Within transition-state theory on r2SCAN+rVV10, MoCl5 adsorbed on a full inhibitor layer of butylamine (bound by BuNH2 → C4H10N* + ½ H2; 5.6 per nm²), less one molecule per cell, on bare TiN(100) (1.78 nm² cell, gas at 10 Pa) (remark: not checked against measurements; with estimated vibrations) is found to have a log10 of the equilibrium fractional coverage by the intact molecule at 400 °C, ignoring reactions of 0.0.
Within transition-state theory on rev-vdW-DF2//r2SCAN+rVV10, the reaction N-H* + HfCl4 → N-HfCl3* + HCl at a full inhibitor layer of pinacolborane (bound by HBpin + H* → BC6H12O2* + H2; 1.7 per nm²) on a-Si3N4 slab terminated by NH2 (4.3 nm⁻²) and NH (4.3 nm⁻²) (1.16 nm² cell, gas at 10 Pa) (remark: not checked against measurements; its edge-sharing tetrahedra may be unusually reactive; one patch of a glass that a learned potential made; the separated products may be too high; the slab has a lower form; with estimated vibrations) is found to have a kB T² d ln k_des/dT for the gaseous product at 250 °C of 0.52 eV and a log10 of the desorption rate constant of the gaseous product in s⁻¹ at 250 °C of 10.8.